| compound | case | method | remark | result |
|---|---|---|---|---|
| a Ga vacancy with added 3 H near the interface of Al2O3 on GaN(0001) | 0.8 Å into the GaN from interface 1, the Ga face, (0001), of GaN against Al2O3 | HSE06 hybrid DFT | one site in one model; the defect moves or rebonds away from this site; includes a wider rearrangement of the stack; an unsure charge correction; its depth differs with its charge; this method missed its lab check | transition level above valence band of GaN (+6/+5) 0.36 eV; transition level above valence band of GaN (+5/0) 0.61 eV |
| N vacancy near the interface of Si3N4 on the polar faces of GaN | 1.8 Å into the amorphous Si3N4 from interface 2, the N face, (000-1), of GaN against Si3N4, at a site bonded to 3 Si | r2SCAN meta-GGA | one site in one model; one charge is only metastable; the same calculation in HSE06 missed its lab check | transition level above valence band of GaN (+1/0) 2.43 eV |
| an N vacancy near the interface of SiO2 on the polar faces of GaN | 5.9 Å into the GaN from interface 2, the N face, (000-1), of GaN against SiO2 | TASK | one site in one model; one charge is only metastable; the same calculation in HSE06 missed its lab check | transition level above valence band of GaN (+2/+1) -0.11 eV |
| interstitial hydrogen close to the interface between Al2SiO5 and GaN(0001) | 2.8 Å into the amorphous Al2SiO5 from interface 2, the N face, (000-1), of GaN against Al2SiO5, bonded to 1 O at charge +1, bonded to 1 Al at charge -1 | HISS | one site in one model; one charge is only metastable; the same calculation in HSE06 missed its lab check | transition level above valence band of GaN (+1/0) 5.21 eV |